DFT results

pristine Ru(0001), reaction [C4H11O3Si]H* + HfCl4 → [C4H11O3Si]HfCl3* + HCl at a full inhibitor layer of butyltrihydroxysilane (bound by Si(nBu)(OH)3 → SiC4H11O3* + ½ H2; 5.1 per nm²), at a gas pressure of 10 Pa, in a 1.57 nm² simulation cell by transition-state theory on optB88-vdW//r2SCAN+rVV10 (remark: not checked against measurements; with estimated vibrations) → log10 of the net rate per site in s⁻¹, ignoring competing reactions (150 °C) -10.8, log10 of the net rate per site in s⁻¹, ignoring competing reactions (250 °C) -8.9, log10 of the net rate per site in s⁻¹, ignoring competing reactions (350 °C) -7.5